Calculated properties

Compound & Space group & Case & Theory & Electronic density of states near the Fermi level (within about 0.2 eV) [states/eV per atom] & ⟨v_F⟩ [10⁵ m/s] & Strain energy E_s [meV per atom] & σ_uniaxial (tensile > 0) [GPa] \\
\hline
silver indium selenide (AgInSe2) & #166 & +2% uniaxial strain along [11-20], other dimensions held & PBEsol & 0.373 & 4.626 & 2.566 & 2.119 \\